| formula | space group | system | functional | remark | mean Fermi velocity [×10⁵ m/s] |
|---|---|---|---|---|---|
| PtSbSe | P213 | r2SCAN structure | r²SCAN + SOC | - | 4.60 |
| YIrSn | Pnma | r2SCAN structure, axes b < a < c | r²SCAN + SOC | - | 5.02 |
| tungsten diarsenide | C2/m, monoclinic | relaxed using the r2SCAN functional, b the shortest axis and a the longest | HSE06 | - | 4.95 |
| Be3Nb | R-3m, rhombohedral | r2SCAN-relaxed structure | PBEsol | - | 3.95 |
| NaZnSb | P4/nmm | r2SCAN structure | r2SCAN | it has a gap, or nearly one, in some functional, so may be no metal | 4.71 |
| NbRh | P4/mmm, tetragonal | r2SCAN-relaxed structure | r²SCAN + SOC | the lattice has imaginary phonons at 295 K in one or more functionals | 6.96 |
| As2Pd2Sr | I4/mmm, tetragonal | r2SCAN-relaxed structure | LAK | - | 7.10 |
| TlS | R-3m | r2SCAN structure | r²SCAN + SOC | without dispersion, so weakly bound layers or chains may lie too far apart; its Fermi surface is small, so slight doping could change this greatly; it has a gap, or nearly one, in some functional, so may be no metal | 3.80 |
| BaZnSn | P63/mmc | r2SCAN structure | LAK | - | 4.84 |
| As2KRh2 | I4/mmm, tetragonal | r2SCAN-relaxed structure | PBEsol | - | 5.57 |
| NbPRu | Pnma, orthorhombic | r2SCAN-optimized geometry with lattice parameters b < a < c | PBEsol | - | 2.99 |
| SrCu4As2 | R-3m | r2SCAN structure | r²SCAN + SOC | - | 5.53 |
| Mn5Si3-type Si3Y5 | - | r2SCAN-relaxed structure | r²SCAN + SOC | - | 2.46 |
| NiP2Zr2 | P6_3/mmc, hexagonal | r2SCAN-relaxed structure | LAK | - | 5.22 |
| CdNa2Pb | F-43m, cubic | r2SCAN-relaxed structure | LAK | - | 7.74 |
| B6Ni12Y | R-3m, rhombohedral | r2SCAN-relaxed structure | HSE06 | - | 4.08 |
| C40 vanadium disilicide | - | r2SCAN-relaxed structure | LAK | - | 2.98 |
| AuGaZr | P-6m2, hexagonal | r2SCAN-relaxed structure | r²SCAN + SOC | - | 3.97 |
| BaMgSi | P4/nmm, tetragonal | r2SCAN-relaxed structure | r2SCAN | its Fermi surface is small, so slight doping could change this greatly | 4.53 |
| Ge2Re | C2/m, monoclinic | relaxed using the r2SCAN functional, b the shortest axis and a the longest | r2SCAN | - | 2.62 |
| Nb5P4Pd4 | I4/m, tetragonal | r2SCAN-relaxed structure | PBEsol | - | 3.07 |
| Lu5Pb3 | P6_3/mcm, hexagonal | r2SCAN-relaxed structure | PBEsol | - | 2.91 |
| cubic Laves phase Be2Ta | - | r2SCAN-relaxed structure | HSE06 | - | 5.23 |
| Au5Ca | F-43m, cubic | r2SCAN-relaxed structure | HSE06 | - | 9.39 |
| La3Pt4 | R-3, rhombohedral | r2SCAN-relaxed structure | PBEsol | - | 3.65 |
| LuNiPb | P-62m, hexagonal | r2SCAN-relaxed structure | r2SCAN | - | 5.12 |
| GeLuPd2 | Pnma, orthorhombic | r²SCAN geometry, cell setting with c < b < a | PBEsol | - | 3.94 |
| CInZr2 MAX phase | P6_3/mmc, hexagonal | r2SCAN-relaxed structure | HSE06 | - | 7.52 |
| Lu2PbPd2 | P4/mbm, tetragonal | r2SCAN-relaxed structure | r²SCAN + SOC | - | 5.89 |
| hafnium triiodide | P6_3/mcm, hexagonal | r2SCAN-relaxed structure | LAK | without dispersion, so weakly bound layers or chains may lie too far apart | 7.10 |
| AgBi6S9 | C2/m, monoclinic | r2SCAN-optimized geometry with lattice parameters b < a < c | PBEsol | without dispersion, so weakly bound layers or chains may lie too far apart | 6.76 |
| rhombohedral trinickel diselenide | - | r2SCAN-relaxed structure | r2SCAN | - | 4.03 |